A C atom (in C4H9S; bonded to 2 H and 2 C; one of 2 alike) of reacted BuSH (split into C4H9S (on Mo) and H (on Mo)) on Mo(110), with half a layer of O in threefold hollows (2×1) (coverage 0.89 per nm²) was studied in r²SCAN on r²SCAN+rVV10 geometries (remark: other products may be lower), where its Bader charge on C in the ground state equals 0.04 e and its CLS_max − CLS_min for C 1s over like atoms (initial state) equals 0.32 eV. The carbon–oxygen complex (C_Al–O_i) in α-Al2O3 (charge +1, C1 symmetry, local vibrational mode: the 3rd highest of 4) was studied in r²SCAN (remark: its lab check passed, but had no case like this), where its vibrational frequency in the harmonic approximation equals 1058 1/cm, its harmonic frequency with ¹³C substituted for ¹²C at the defect C atom equals 1030 1/cm, its ¹⁸O-labelled mode wavenumber in the harmonic approximation (label replacing the ¹⁶O of the defect) equals 1056 1/cm and its harmonic frequency ω with an O atom 1.38 Å away from the defect's C labeled as ¹⁸O instead of ¹⁶O equals 1052 1/cm. Within HSE06 ΔSCF on r²SCAN+rVV10 geometries, a C atom (bonded to 2 H, C and Ga; one of 3 alike) of intact adsorbed GaEt3 on α-cristobalite SiO2(101) with 4.9 single silanols per nm² (coverage 0.61 per nm²) (remark: not checked against measurements) is found to have a core-level C 1s binding-energy shift (relative to C bonded to 2 H, C and Ga in gaseous GaEt3) of -0.66 eV. Vacancy-mediated molybdenum diffusion on the tantalum sublattice in bcc Ta (path: the lowest for long-range travel) was studied in r²SCAN, where its migration barrier equals 1.38 eV. an isolated system of one neutral silicon atom and one neutral cesium atom (lowest state found, V(r)/(Z_1Z_2e²/4πε_0r)) was studied in scalar-relativistic r²SCAN (remark: not checked against measurements), where its screening function at an interatomic distance of 2 Å equals 0.000588, its screening function at an interatomic distance of 2.2 Å equals 0.000221, its screening function at an interatomic distance of 2.4 Å equals 1.04e-05, its screening function at an interatomic distance of 2.6 Å equals -0.000226 and its screening function at an interatomic distance of 2.8 Å equals -0.000390. Within optB88-vdW//rev-vdW-DF2, the reaction Si2H6* + Br* → SiH3SiH2* + HBr* on Si/Ti-terminated C54-TiSi2(131) (axes a < b < c) (remark: not checked against measurements; an adsorbate has partly split) is found to have a reaction energy with each species adsorbed separately of 1.72 eV. Within r²SCAN, a random zinc-blende Ga0.75In0.25Sb alloy is found to have an average Bader charge on Ga of 0.39 e, an average Bader charge on In of 0.51 e and an average Bader charge on Sb of -0.42 e. an O vacancy with added N near the interface of amorphous Al2O3 on amorphous In3GaZn2O8 (0.4 Å into the amorphous Al2O3 from interface 1) was studied in TASK (remark: one site in one model; the same calculation in HSE06 missed its lab check), where its thermodynamic charge-state transition energy (+2/+1) measured from the valence band top of amorphous In3GaZn2O8 equals 0.43 eV and its thermodynamic charge-state transition energy (+1/-1) measured from the valence band top of amorphous In3GaZn2O8 equals 0.53 eV. Within HSE06, a substitutional phosphorus impurity at the gallium site (P_Ga) in corundum-type Ga2O3 (charge-neutral) is found to have a diagonal element of the isotropic on-site force-constant matrix of P of 26.7 eV/Å². the gas-phase reaction Pt(CH3)2(cod) → Pt(CH3)2 + cod (cod: 1,5-cyclooctadiene) was studied in ωB97M(2)//PBE0-D3(BJ) (remark: not checked against measurements), where its reaction enthalpy Δ_rH at T = 298 K equals 259.9 kJ mol⁻¹. rutile-structured TiO2 with Ti-site Te substitution (2 in 8 f.u.) (single quasirandom supercell with Cm symmetry at zero stress) was studied in DD-PBE0 on r²SCAN+rVV10 geometries (remark: not checked against measurements), where its theoretical E_g equals 2.3 eV. Within r²SCAN+rVV10 with HSE06 band edges, interstitial silicon (Si_i) in hexagonal CdSe (at the chemical-potential limit giving the lowest formation energy, Δμ(Si) = 0 eV (elemental reference)) (remark: a lower state may be missing; an unsure finite-size correction; not checked against measurements) is found to have a ΔE_f(q = +3) with the Fermi energy at the VBM of 0.57 eV. Within DLPNO-CCSD(T)/CBS//B3LYP-D4 plus ωB97M-V/SMD solvation, the reaction HF + Si(OH)2(SiH3)2 → SiF(OH)2(SiH3) + SiH4 in aqueous solution (pure water as a continuum only, non-dissociated solutes at 1 mol/L) (remark: checked against only a few measurements; the continuum hydrates HF too weakly) is found to have a ΔG_rxn at 25 °C of -158.3 kJ mol⁻¹. few-layer WSe2 (N = 4) with AbA BaB AbA BaB stacking order (registry given bottom first, anions in caps) was studied in rev-vdW-DF2 (remark: not checked against measurements), where its lattice parameter fixed to that of the isolated monolayer equals 3.299 Å, its binding energy per pair of adjacent layers equals 23.08 meV/Å^2, its ΔV (top vacuum − bottom vacuum) equals 0.0 mV and its out-of-plane dipole moment per unit area P_2D (positive upward) equals 0.000 pC/m. The reaction O-Si(SiCl3)Cl2* + H2O → O-Si(SiCl3)Cl(OH)* + HCl (co-reactant's ligand exchange; following O-H* + Si2Cl6 → O-Si(SiCl3)Cl2* + HCl; the grafted Si is bonded to one O of the surface; SiCl3 = trichlorosilyl) on amorphous InGaZnO4 with 6.9 OH per nm² (1.16 nm² cell) was studied in transition-state theory on r²SCAN+rVV10 (remark: this method missed its lab check on barriers; one patch of a glass that a learned potential made), where its log₁₀ of the rate of crossing the barrier from the gas, per free site, in s⁻¹, at p = 1 Torr and T = 100 °C equals 2.1, its log₁₀ of the rate of crossing the barrier from the gas, per free site, in s⁻¹, at p = 1 Torr and T = 200 °C equals 2.1, its log₁₀ of the rate of crossing the barrier from the gas, per free site, in s⁻¹, at p = 1 Torr and T = 300 °C equals 2.1, its log₁₀ of the rate of crossing the barrier from the gas, per free site, in s⁻¹, at p = 1 Torr and T = 400 °C equals 2.1, its log₁₀ of the first-order rate constant for crossing the barrier from an intermediate, in s⁻¹, at 100 °C equals 0.5 and its log₁₀ of the first-order rate constant for crossing the barrier from an intermediate, in s⁻¹, at 200 °C equals 3.2. Within r²SCAN+rVV10, wurtzite GaN:Ca (12.5% of cation sites) with compensating N vacancies (4.17% of N sites) (zero stress, one Ga42Ca6N46 special quasirandom structure (SQS)) (remark: this method missed its lab check; the gap is narrow, which makes responses unsure) is found to have a high-frequency dielectric constant perpendicular to the c axis of 6.13 and an electronic contribution-only relative permittivity ε_∞,33, 3 ∥ c of 6.32.